First-principles data

titanium (#194), scandium diffusion by exchange with a vacancy, substitutional on the Ti site, paired with V_Ti by r2SCAN (remark: a structure wasn't relaxed in its final electronic state) → magnetic moment of Sc in the lowest-energy state 0 Bohr magnetons, ground-state relaxation volume -0.9 Å^3, nearest scandium-titanium separation in the lowest-energy state 2.85 Å